SiO2 (amorphous) with 2.1 × 10¹⁴ OSiMe3/cm² and 2.1 × 10¹⁴ OH/cm², etch step (*O)3Si(OH) + HF(g) → (*O)3SiF + H2O(g) (HF replacing OH), reaction site: Si, initial bonds to O: 1.60, 1.61, 1.62 and 1.65 Å, bond broken: 1.62 Å, cell area: 1.45 nm² by r²SCAN+rVV10 (remark: one patch of a glass that a learned potential made; one site of one small amorphous model) => calculated thin-slab bandgap (before the etch step, surface states included) 5.60 eV, calculated thin-slab E_gap incl. surface states after reaction and desorption of any volatile product 5.57 eV